DFT results

- SiO$_{2}$ glass of ordinary density modelled by the bond-switching method, one Ne atom: transition-state theory on r2SCAN+rVV10 (remark: this method missed its lab check on average over such films; the glass is a bond-switching model; uncertain by an order of magnitude or more; this model of silica is too open, and so too permeable; in some cells the top is approximate, as no saddle converged) log₁₀[P/(mol m⁻¹ s⁻¹ Pa⁻¹)] for the dilute gas at 25 °C, 5-cell median -15.8, log₁₀[P/(mol m⁻¹ s⁻¹ Pa⁻¹)] for the dilute gas at 200 °C, 5-cell median -15.0, log₁₀[P/(mol m⁻¹ s⁻¹ Pa⁻¹)] for the dilute gas at 400 °C, 5-cell median -14.6, log₁₀[P/(mol m⁻¹ s⁻¹ Pa⁻¹)] for the dilute gas at 900 °C, 5-cell median -14.2
- carbon-doped oxide (SiCOH) with two CH3 for every three Si (amorphous Si$_{27}$C$_{18}$O$_{45}$H$_{54}$ model), one N2 molecule: transition-state theory on PBE0-D3(BJ) on r2SCAN+rVV10 geometries (remark: not checked against measurements; the glass is a bond-switching model; uncertain by an order of magnitude or more; a real film may be far more permeable; in some cells the top is approximate, as no saddle converged, or the gas only turns or shifts at the saddle, or what the saddle joins is unconfirmed, or one of the path's saddles is unconfirmed, so the barrier may be too low) log₁₀[P/(mol m⁻¹ s⁻¹ Pa⁻¹)] for the dilute gas at 25 °C, 5-cell median -18.0, log₁₀[P/(mol m⁻¹ s⁻¹ Pa⁻¹)] for the dilute gas at 200 °C, 5-cell median -16.6, log₁₀[P/(mol m⁻¹ s⁻¹ Pa⁻¹)] for the dilute gas at 400 °C, 5-cell median -15.8